First-principles data

According to r²SCAN, Asᵢ in zinc-blende CdS [F4̄3m] (remark: the guest may have taken a host atom's site) has a distance from the As atom to its nearest neighbour, S (charge +3) of 2.30 Å and a distance from the As atom to its nearest neighbour, S (charge -1) of 2.23 Å.